{"compound": "low-density amorphous InGaZnO4 (5.53 g/cm³)", "system": "O atom (neighbours Ga at 1.82 Å (which has 5 O), Ga at 1.88 Å (5 O), Zn at 1.92 Å (4 O); 3.46 Å from the defect) at interstitial H (charge -1; as H on metal; nearest metals In at 1.9 Å, In at 2.3 Å, Ga at 3.2 Å, In at 3.2 Å and In at 3.3 Å)", "method": "LAK on r²SCAN geometries", "remark": "such values missed their lab check; a learned potential made the glass; usually not the lowest form at this charge", "¹⁷O quadrupole coupling C_Q (eQV_zz/h) [MHz]": 4.67, "electric-field-gradient (EFG) asymmetry η": 0.38}